Q: What does r²SCAN+rVV10 on rescaled rev-vdW-DF2 geometries give for Zr filling a single Ni vacancy 0.7 Å beneath the δ-Ni2Si(100) surface with Ni termination (indices refer to a cell with b < a < c) (remark: the same calculation in rev-vdW-DF2 missed its lab check on pure metals; reference state: a whole plane shifted sideways, so it may depend on the slab's size)?
A: The segregation energy (from the like site 3.8 Å deep, negative if this site is favored) is -0.93 eV.

Task: estimate the r2SCAN meta-GGA result for Ta on Ti's site at the top of the slip by 1/3[-12-10] on (10-10) in titanium (Ti) in P6_3/mmc (remark: not checked against measurements; this method probably overstates the magnetism).
Answer: segregation energy (on the site nearest the fault plane, negative if bound) -0.190 eV